First-principles data

Q: What does scalar-relativistic r²SCAN give for the potassium–rhenium neutral-atom pair in isolation (lowest-energy electronic solution found, interaction potential in units of the bare nucleus–nucleus Coulomb energy) (remark: not checked against measurements; lacks spin-orbit coupling, which matters here)?
A: The screening function (2.8 Å apart) is -4.94e-05.

Q: What does scalar-relativistic r²SCAN give for the sodium–tellurium neutral-atom pair in isolation (lowest-energy electronic solution found, interaction potential in units of the bare nucleus–nucleus Coulomb energy) (remark: not checked against measurements)?
A: The screening function (0.25 Å apart) is 0.191, the screening function (0.3 Å apart) is 0.152, the screening function (0.35 Å apart) is 0.124, the screening function (0.45 Å apart) is 0.0817, the screening function (0.5 Å apart) is 0.0669 and the screening function (0.6 Å apart) is 0.0465.

Q: What does scalar-relativistic r²SCAN give for the krypton–xenon neutral-atom pair in isolation (lowest-energy electronic solution found, interaction potential in units of the bare nucleus–nucleus Coulomb energy) (remark: this method missed its lab check on noble gases' repulsion below 80 eV)?
A: The screening function (2.2 Å apart) is 0.000544, the screening function (2.4 Å apart) is 0.000333, the screening function (2.6 Å apart) is 0.000198, the screening function (2.8 Å apart) is 0.000114, the screening function (3 Å apart) is 6.34e-05 and the screening function (3.25 Å apart) is 2.84e-05.

Task: estimate the scalar-relativistic r²SCAN result for the titanium–zinc neutral-atom pair in isolation (lowest-energy electronic solution found, interaction potential in units of the bare nucleus–nucleus Coulomb energy) (remark: not checked against measurements).
Answer: screening function (0.2 Å apart) 0.252, screening function (0.25 Å apart) 0.191, screening function (0.3 Å apart) 0.148, screening function (0.35 Å apart) 0.118, screening function (0.4 Å apart) 0.0960 and screening function (0.45 Å apart) 0.0773